First-principles data

With r²SCAN, we obtain for S diffusing through the bulk of bcc Mo (remark: this method missed its lab check) a migration barrier of the S interstitial or interstitialcy of 0.31 eV.